rMS-RPBEl gives PbHfS$_3$ (R-3, No. 148) ([11-20], [0001] shear strain component = +2.25%) a theoretical lowest direct bandgap of 1.892 eV. HSE06 predicts that TiTaGe$_2$Si$_2$ (F222, No. 22) (remark: without LO-TO splitting) has a maximum zone-center phonon frequency (no LO-TO splitting) of 374 cm^-1. WC predicts that Al$_2$AgAuO$_4$ (P-6m2, No. 187) has a reciprocal of the direction-averaged inverse hole effective mass of 0.462 m0. PBEsol predicts that Cd$_3$SSe$_2$ (P3m1, No. 156) (under uniaxial strain of +2.4% in the [0001] direction) has a volume of 27 Å³/atom. r2SCAN predicts that Cd$_3$Be$_2$Se$_4$Te (Imm2, No. 44) has a ΔH$_f$ of -0.7 eV/atom. HSEsol predicts that La$_2$BiTe (Pmmm, No. 47) has a density of states N(E) averaged over approximately E$_F$ ± 0.4 eV of 0.411 states/eV per atom. vdW-DF-cx predicts that NaLiMgZrSe$_4$ (P2/m, No. 10) has a theoretical lowest direct bandgap of 0.579 eV. evGW0@r2SCAN predicts that SrGe$_3$Te$_4$ (Pm, No. 6) (cell parameters taken from BaGe$_3$Te$_4$) has a theoretical band-gap energy of 0.9 eV. r2SCAN predicts that Au$_5$AgP (P4/mmm, No. 123) has a 589 nm refractive index of 1.872 and an imaginary part of the refractive index at 193 nm of 1.669. PBEsol predicts that U2Rh2In (P4/mbm) has a net spin moment of 0.5 μB per atom. r2SCAN predicts that In$_2$AlGaSe$_6$ (P1, No. 1) ([001] axis strained by +2.25%, remaining dimensions unchanged) has an electron effective mass m* of 0.19 m0. PBEsol gives ZrTi5S8 (Cmmm) (-1.5% uniaxial strain along [001]) a density of states N(E) averaged over approximately E$_F$ ± 0.4 eV of 0.671 states/eV per atom and a tension-positive uniaxial stress of -2.117 GPa. rSCAN gives LaBiO$_3$ (P-3m1, No. 164) (cell parameters taken from YBiO$_3$) a reciprocal of the direction-averaged inverse hole effective mass of 2.514 m0. HSE06 predicts that YCdAl4 (F-43m) has a density of states N(E) averaged over approximately E$_F$ ± 0.2 eV of 0.642 states/eV per atom. MACE-MPA-0+D3(BJ) (machine-learned potential) gives Os$_2$Sb$_2$TeS (P-1, No. 2) (under uniaxial strain of -2.4% in the [010] direction) an E$_{strained}$ − E$_{unstrained}$ of 7.358 meV/atom and a tension-positive uniaxial stress of -4.871 GPa. HSE06+D3 gives C$_5$H$_9$I$_4$Hg$_2$NO$_2$ (P1, No. 1) a volume of 18 Å³/atom.